crystal & system & functional & remark & log10(kf/s⁻¹) at 200 °C, per site at unit coverages & log10(kf/s⁻¹) at 300 °C, per site at unit coverages & log10(kf/s⁻¹) at 400 °C, per site at unit coverages & 300 °C reverse rate constant per site at unit coverages, log10(k/s⁻¹) \\
\hline
reaction Ru(chd)* + O* → Ru* + cyclo[CH(O)CH2CH2CHCHCH]* on Ru(10-11) & chd: 1,3-cyclohexadiene & harmonic transition-state theory on RPBE//rev-vdW-DF2 & the saddle is only one stage's, and another may be higher; DFT didn't follow the whole path & -10.8 & -6.8 & -4.0 & 2.2 \\
surface reaction CH₃NC* + O* ⟶ CH₂NC* + OH* on the Mo(111) slab & - & harmonic transition-state theory on optB88-vdW//rev-vdW-DF2 & the same calculation in rev-vdW-DF2 missed its lab check on barriers & -1.0 & 1.2 & 2.9 & 6.1 \\